amorphous SiO2 with 1.4 free OH per nm², etch step (*O)SiF3 + HF(g) + HF(g) → *OH + HF(g) + SiF4(g) (HF breaking the last Si-O back bond, with a second HF as the proton's relay; once the site has reacted with 2 HF), at the Si that starts bonded to F at 1.56, F at 1.57, F at 1.58 and O at 1.59 Å, whose 1.59 Å bond breaks, 1.45 nm² cell | r2SCAN+rVV10 (remark: one patch of a glass that a learned potential made; one site of one small amorphous model; the surface is metastable, as it has a lower form) | Si-F distance at the transition state (a bond that the reaction forms): 1.87 Å | F-H distance at the transition state (a bond that the reaction forms): 1.15 Å | O-H distance at the transition state (a bond that the reaction forms): 1.23 Å | F-H bond length at the saddle point, shorter of two broken bonds: 1.13 Å | transition-state F-H bond length, longer of the two bonds broken: 1.13 Å | silicon–oxygen separation in the transition state for the bond that breaks: 1.72 Å